## an O vacancy with added N near the interface of amorphous Al2O3 on amorphous InGa3Zn2O8, 0.7 Å into the amorphous Al2O3 from interface 1
HSE06 results
remark: one site in one model; a metastable level; a lower electronic state wasn't relaxed; includes a wider rearrangement of the stack; an unsure charge correction; its depth differs with its charge; this method missed its lab check
transition level above valence band of amorphous InGa3Zn2O8 (+4/+3): 2.60 eV

## near-interfacial O_i defect in an a-HfO$_2$/a-InGa$_3$Zn$_2$O$_8$ stack, d = 3.4 Å from interface 2 into a-HfO$_2$, first shell: 2 Hf / 1 O (charge +2), 3 Hf (charge -2)
HISS results
remark: one site in one model; includes a wider rearrangement of the stack; the defect moves or rebonds away from this site; not converged with the cell's size; its depth differs with its charge; the same calculation in HSE06 missed its lab check
transition level above valence band of amorphous InGa3Zn2O8 (+1/-2): 2.08 eV